First-principles data

Within SevenNet-0 (machine-learned potential), Rb2PdF2Br2 (Pmm2, no. 25) is found to have a volume of 29.1 Å³ per atom.